{"compound": "Ba2AgSi", "space_group": "R3m", "system": "(11-20) surface, 6.8 Å film", "method": "r2SCAN", "electronic density of states near the Fermi level (within about 0.2 eV) [states/eV per atom]": 0.455}
{"compound": "MgCdS2", "space_group": "Pna21", "system": "(100) surface, 7.1 Å film", "method": "HSE06", "specific surface energy [J/m^2]": 0.45}